* As₂SeTeTi₂ (Imm2, #44): r2SCAN+SOC volume 19.2 Å³ per atom
* Cu2VS4 (P-42m): LDA volume 19.0 Å³ per atom
* Al₃Hf₂Ti₂ (P6/mmm, #191): BLYP volume 18.7 Å³ per atom
* CrHfMo₃Zr (R3m, #160): r2SCAN volume 17.3 Å³ per atom
* BaKNaSn (F4̄3m, #216): BLYP+D3(BJ) volume 33.3 Å³ per atom
* hexagonal Co2Ge (P63/mmc): WC volume 11.1 Å³ per atom
* Ba₂P (I4/mmm, #139): HSE06 volume 35.9 Å³ per atom
* PbSe₆Sn₅ (C2/m, #12): PET-MAD-S 1.6 (machine-learned potential) volume 27.8 Å³ per atom
* Sc2Mn2Ni3Rh (Fmmm): r2SCAN volume 14.2 Å³ per atom
* BeHg3Te4 (I-42m): r2SCAN volume 31.7 Å³ per atom
* Ag₂Ba₄CoCuN₂ (I4/mmm, #139): BEEF-vdW volume 25.3 Å³ per atom
* AsKSSe (Cc, #9): HSE06 volume 33.1 Å³ per atom